DFT results

monoclinic ZrO2 [P21/c], Ca on Zr's site next to Ti on Zr's site, charge -2; r2SCAN (remark: such values missed their lab check); initial-state O 1s core-level binding energy shift relative to the pristine crystal for an atom 0.8 Å from the defect center: -0.19 eV; initial-state O 1s core-level binding energy shift relative to the pristine crystal for an atom 2.3 Å from the defect center: -0.11 eV; initial-state O 1s core-level binding energy shift relative to the pristine crystal for an atom 2.4 Å from the defect center: -0.04 eV; initial-state O 1s core-level binding energy shift relative to the pristine crystal for an atom 2.5 Å from the defect center: -0.67 eV; initial-state O 1s BE shift vs. pristine bulk (one atom at 3.0 Å from the defect center, lower-valued of 2 distinct environments there): -0.88 eV; initial-state chemical shift of the oxygen 1s binding energy, referenced to the perfect lattice, for the atom with the higher value of 2 distinct kinds lying 3.0 Å from the centre of the defect: -0.54 eV
HfZrO₄ [#7], Ga-for-Hf substitution adjacent to a Ga-for-Hf substitution (Ga_Hf–Ga_Hf), defect with net charge -2 in the polar orthorhombic polymorph, (001) planes occupied alternately by hafnium and zirconium; r2SCAN (remark: such values missed their lab check); initial-state O 1s core-level binding energy shift relative to the pristine crystal for an atom 1.1 Å from the defect center: -0.50 eV; initial-state O 1s core-level binding energy shift relative to the pristine crystal for an atom 1.6 Å from the defect center: -0.92 eV; initial-state O 1s BE shift vs. pristine bulk (one atom at 2.5 Å from the defect center, lower-valued of 2 distinct environments there): -0.50 eV; initial-state chemical shift of the oxygen 1s binding energy, referenced to the perfect lattice, for the atom with the higher value of 2 distinct kinds lying 2.5 Å from the centre of the defect: -0.39 eV; initial-state O 1s core-level binding energy shift relative to the pristine crystal for an atom 2.8 Å from the defect center: -0.45 eV; initial-state O 1s BE shift vs. pristine bulk (one atom at 2.9 Å from the defect center, lower-valued of 2 distinct environments there): -0.35 eV
tetragonal ZrSiO₄ [#141], O-site vacancy adjacent to a F-for-O substitution (V_O–F_O), in the q = +3 charge state; r2SCAN (remark: such values missed their lab check); initial-state O 1s BE shift vs. pristine bulk (one atom at 3.3 Å from the defect center, lower-valued of 2 distinct environments there): 0.83 eV; initial-state chemical shift of the oxygen 1s binding energy, referenced to the perfect lattice, for the atom with the higher value of 2 distinct kinds lying 3.3 Å from the centre of the defect: 0.98 eV; initial-state O 1s core-level binding energy shift relative to the pristine crystal for an atom 3.5 Å from the defect center: 0.86 eV; ΔE_B(Si 2p) relative to the perfect crystal (initial state, mean of 2 atoms 3.6 Å from the defect centre): 1.29 eV; initial-state O 1s core-level binding energy shift relative to the pristine crystal for an atom 3.9 Å from the defect center: 0.96 eV; initial-state O 1s core-level binding energy shift relative to the pristine crystal for an atom 4.0 Å from the defect center: 0.55 eV
hafnon (HfSiO₄), H interstitial defect adjacent to an O-site vacancy (Hᵢ–V_O), in the q = -3 charge state; r2SCAN (remark: such values missed their lab check); initial-state chemical shift of the oxygen 1s binding energy, referenced to the perfect lattice, for the atom with the higher value of 2 distinct kinds lying 2.9 Å from the centre of the defect: -0.79 eV; initial-state O 1s core-level binding energy shift relative to the pristine crystal for an atom 3.1 Å from the defect center: -1.43 eV; initial-state O 1s BE shift vs. pristine bulk (one atom at 3.3 Å from the defect center, lower-valued of 2 distinct environments there): -1.07 eV; initial-state chemical shift of the oxygen 1s binding energy, referenced to the perfect lattice, for the atom with the higher value of 2 distinct kinds lying 3.3 Å from the centre of the defect: -0.92 eV; initial-state O 1s core-level binding energy shift relative to the pristine crystal for an atom 3.4 Å from the defect center: -1.08 eV; ΔE_B(O 1s) relative to the perfect crystal (initial state, mean of 2 atoms 4.3 Å from the defect centre): -1.65 eV
MgO [Fm-3m], Hg on Mg's site, charge 0; r2SCAN (remark: such values missed their lab check); ΔE_B(O 1s) relative to the perfect crystal (initial state, mean of 6 atoms 2.3 Å from the defect centre): 0.17 eV
baddeleyite-type HfO₂, F interstitial defect adjacent to a Sr-for-Hf substitution (Fᵢ–Sr_Hf), in the q = -3 charge state; r2SCAN (remark: such values missed their lab check); initial-state O 1s core-level binding energy shift relative to the pristine crystal for an atom 2.1 Å from the defect center: -1.45 eV; initial-state O 1s core-level binding energy shift relative to the pristine crystal for an atom 2.2 Å from the defect center: -1.31 eV; initial-state O 1s core-level binding energy shift relative to the pristine crystal for an atom 2.7 Å from the defect center: -0.93 eV; initial-state O 1s core-level binding energy shift relative to the pristine crystal for an atom 2.8 Å from the defect center: -1.06 eV; initial-state O 1s core-level binding energy shift relative to the pristine crystal for an atom 2.9 Å from the defect center: -0.69 eV; initial-state O 1s BE shift vs. pristine bulk (one atom at 3.0 Å from the defect center, lower-valued of 2 distinct environments there): -0.61 eV
α-quartz GeO₂ [#152], O-site vacancy adjacent to an Al-for-Ge substitution (V_O–Al_Ge), in the q = +1 charge state; r2SCAN (remark: such values missed their lab check); initial-state chemical shift of the oxygen 1s binding energy, referenced to the perfect lattice, for the atom with the higher value of 2 distinct kinds lying 3.2 Å from the centre of the defect: 0.90 eV; initial-state O 1s core-level binding energy shift relative to the pristine crystal for an atom 3.5 Å from the defect center: 0.35 eV; initial-state Ge 2p core-level binding energy shift relative to the pristine crystal for an atom 3.6 Å from the defect center: 0.03 eV; initial-state Ge 2p core-level binding energy shift relative to the pristine crystal for an atom 3.9 Å from the defect center: 1.18 eV; initial-state Ge 2p core-level binding energy shift relative to the pristine crystal for an atom 4.2 Å from the defect center: 0.03 eV; initial-state O 1s core-level binding energy shift relative to the pristine crystal for an atom 4.3 Å from the defect center: 2.01 eV
hexagonal La2O3 [P-3m1], Hf on La's site next to a vacancy of La, charge -2, on the O site with 4 La at 2.37 to 2.45 Å; r2SCAN (remark: such values missed their lab check); initial-state O 1s core-level binding energy shift relative to the pristine crystal for an atom 1.2 Å from the defect center: -0.30 eV; initial-state O 1s core-level binding energy shift relative to the pristine crystal for an atom 2.2 Å from the defect center: 0.00 eV; initial-state O 1s core-level binding energy shift relative to the pristine crystal for an atom 2.3 Å from the defect center: -0.46 eV; initial-state O 1s core-level binding energy shift relative to the pristine crystal for an atom 2.9 Å from the defect center: -0.04 eV; initial-state O 1s core-level binding energy shift relative to the pristine crystal for an atom 3.1 Å from the defect center: -0.12 eV; initial-state O 1s BE shift vs. pristine bulk (one atom at 3.5 Å from the defect center, lower-valued of 2 distinct environments there): -0.50 eV
β-Ga2O3 [C2/m], Zr on Ga's site next to interstitial O, charge +1, on the Ga site with 6 O at 1.94 to 2.07 Å and the O site with 3 Ga at 1.84 to 1.94 Å; r2SCAN (remark: such values missed their lab check); initial-state O 1s BE shift vs. pristine bulk (one atom at 2.9 Å from the defect center, lower-valued of 2 distinct environments there): 0.28 eV; initial-state chemical shift of the oxygen 1s binding energy, referenced to the perfect lattice, for the atom with the higher value of 2 distinct kinds lying 2.9 Å from the centre of the defect: 0.59 eV; initial-state O 1s core-level binding energy shift relative to the pristine crystal for an atom 3.1 Å from the defect center: 0.40 eV; initial-state O 1s BE shift vs. pristine bulk (one atom at 3.7 Å from the defect center, lower-valued of 2 distinct environments there): 0.25 eV; initial-state chemical shift of the oxygen 1s binding energy, referenced to the perfect lattice, for the atom with the higher value of 2 distinct kinds lying 3.7 Å from the centre of the defect: 0.40 eV; initial-state O 1s core-level binding energy shift relative to the pristine crystal for an atom 4.8 Å from the defect center: 0.48 eV
sapphire (Al₂O₃), Ga-for-Al substitution adjacent to a Cl-for-O substitution (Ga_Al–Cl_O), in the q = +1 charge state; r2SCAN (remark: such values missed their lab check); initial-state O 1s core-level binding energy shift relative to the pristine crystal for an atom 3.6 Å from the defect center: 0.46 eV; initial-state O 1s core-level binding energy shift relative to the pristine crystal for an atom 3.8 Å from the defect center: 0.47 eV; initial-state O 1s core-level binding energy shift relative to the pristine crystal for an atom 3.9 Å from the defect center: 0.61 eV; initial-state O 1s core-level binding energy shift relative to the pristine crystal for an atom 4.7 Å from the defect center: 0.61 eV
romarchite (SnO), O-site vacancy adjacent to a K-for-Sn substitution (V_O–K_Sn), in the q = +1 charge state; r2SCAN (remark: such values missed their lab check); initial-state O 1s core-level binding energy shift relative to the pristine crystal for an atom 4.8 Å from the defect center: 0.42 eV; initial-state O 1s core-level binding energy shift relative to the pristine crystal for an atom 5.9 Å from the defect center: 0.27 eV